At the PET-OMAD-S (machine-learned potential) level, CdIn2SiO6 (R-3) shows a single-crystal elastic constant C44 of 53.46 GPa, a Poisson's ratio (Voigt–Reuss–Hill average) of 0.298, a polycrystalline longitudinal sound velocity of 6.099 km s⁻¹, a polycrystalline transverse sound velocity of 3.270 km s⁻¹ and a θD from elastic constants of 483.0 K.

According to rigid-ion Morse (force field), Ca3Sc4O9 (R3) has a single-crystal elastic constant C44 of 39.90 GPa, a Poisson's ratio (Voigt–Reuss–Hill average) of 0.325, a polycrystalline longitudinal sound velocity of 8.030 km s⁻¹, a polycrystalline transverse sound velocity of 4.090 km s⁻¹ and a θD from elastic constants of 579.9 K.

At the PET-OMAD-S (machine-learned potential) level, Hg6SSe2Te3 (P3m1) shows a single-crystal elastic constant C44 of 10.54 GPa, a Poisson's ratio (Voigt–Reuss–Hill average) of 0.374, a polycrystalline longitudinal sound velocity of 2.785 km s⁻¹, a polycrystalline transverse sound velocity of 1.249 km s⁻¹ and a θD from elastic constants of 133.4 K.

At the PBEsol level, SnGe9Si2 (P3m1) shows a single-crystal elastic constant C44 of 35.84 GPa, a Poisson's ratio (Voigt–Reuss–Hill average) of 0.241, an estimated Vickers hardness (empirical correlation) of 6.359 GPa, a polycrystalline longitudinal sound velocity of 4.990 km s⁻¹, a polycrystalline transverse sound velocity of 2.916 km s⁻¹ and a θD from elastic constants of 337.8 K.

At the PET-MAD-S 1.6+D3(BJ) (machine-learned potential) level, FrKBr2 (R-3m) shows a single-crystal elastic constant C44 of 9.59 GPa, a Poisson's ratio (Voigt–Reuss–Hill average) of 0.265, a polycrystalline longitudinal sound velocity of 2.303 km s⁻¹, a polycrystalline transverse sound velocity of 1.302 km s⁻¹ and a θD from elastic constants of 123.5 K.

According to PET-OMat-S (machine-learned potential), MnRuAl (P4/nmm) has a single-crystal elastic constant C44 of 172.3 GPa, a Poisson's ratio (Voigt–Reuss–Hill average) of 0.272, a polycrystalline longitudinal sound velocity of 6.617 km s⁻¹, a polycrystalline transverse sound velocity of 3.702 km s⁻¹ and a θD from elastic constants of 527.1 K.

According to PET-MAD-S 1.6 (machine-learned potential), TlLaTe2 (R3m) has a single-crystal elastic constant C44 of 9.75 GPa, a Poisson's ratio (Voigt–Reuss–Hill average) of 0.305, a polycrystalline longitudinal sound velocity of 2.545 km s⁻¹, a polycrystalline transverse sound velocity of 1.347 km s⁻¹ and a θD from elastic constants of 132.1 K.

At the r2SCAN level, SrIr2O6 (P-31m) (remark: doubtful) shows a single-crystal elastic constant C44 of 38.13 GPa, a Poisson's ratio (Voigt–Reuss–Hill average) of 0.336, a polycrystalline longitudinal sound velocity of 4.531 km s⁻¹, a polycrystalline transverse sound velocity of 2.252 km s⁻¹ and a θD from elastic constants of 312.6 K.

According to PBEsol, BaTiNiAs2 (I-4m2) has a single-crystal elastic constant C44 of 36.98 GPa, a Poisson's ratio (Voigt–Reuss–Hill average) of 0.289, a polycrystalline longitudinal sound velocity of 4.314 km s⁻¹, a polycrystalline transverse sound velocity of 2.349 km s⁻¹ and a θD from elastic constants of 283.2 K.

According to PET-OMat-S (machine-learned potential), MnNi5P (P4/mmm) has a single-crystal elastic constant C44 of 95.82 GPa, a Poisson's ratio (Voigt–Reuss–Hill average) of 0.303, a polycrystalline longitudinal sound velocity of 6.064 km s⁻¹, a polycrystalline transverse sound velocity of 3.221 km s⁻¹ and a θD from elastic constants of 474.3 K.

According to PBEsol, Pd2GeSi (Fm-3m) has a single-crystal elastic constant C44 of 30.51 GPa, a Poisson's ratio (Voigt–Reuss–Hill average) of 0.425, a polycrystalline longitudinal sound velocity of 4.630 km s⁻¹, a polycrystalline transverse sound velocity of 1.672 km s⁻¹ and a θD from elastic constants of 231.8 K.

According to MACE-MPA-0+D3(BJ) (machine-learned potential), MgAsSe3 (R-3) has a single-crystal elastic constant C44 of 8.14 GPa, an ω_max(Γ) of the simulation cell of 286.8 cm⁻¹ and a Poisson's ratio (Voigt–Reuss–Hill average) of 0.272.

According to LDA+SOC, MgHgTe2 (P3m1) has a single-crystal elastic constant C44 of 10.64 GPa, a Poisson's ratio (Voigt–Reuss–Hill average) of 0.361, a polycrystalline longitudinal sound velocity of 3.132 km s⁻¹, a polycrystalline transverse sound velocity of 1.459 km s⁻¹ and a θD from elastic constants of 153.0 K.

At the HSE06 level, CaZn3S2Se2 (R3m) shows a single-crystal elastic constant C44 of -19.63 GPa.

At the PET-MAD-S 1.6 (machine-learned potential) level, Zr2Si2TeSe (P4mm) shows a single-crystal elastic constant C44 of 40.53 GPa, a Poisson's ratio (Voigt–Reuss–Hill average) of 0.163, a polycrystalline longitudinal sound velocity of 4.200 km s⁻¹, a polycrystalline transverse sound velocity of 2.665 km s⁻¹ and a θD from elastic constants of 315.3 K.

According to PET-MAD-S 1.6 (machine-learned potential), Ta3Mo3Al2C4 (P3m1) has a single-crystal elastic constant C44 of 135.6 GPa, a Poisson's ratio (Voigt–Reuss–Hill average) of 0.273, a polycrystalline longitudinal sound velocity of 5.553 km s⁻¹, a polycrystalline transverse sound velocity of 3.105 km s⁻¹ and a θD from elastic constants of 439.1 K.